DFT results

- Ta-Mo compound TaMo6 [R-3m]: HSE06 hybrid DFT density of states N(E) averaged over approximately EF ± 0.2 eV 0.447 states/eV per atom, structural energy difference relative to the I4/mmm form 17.91 meV per atom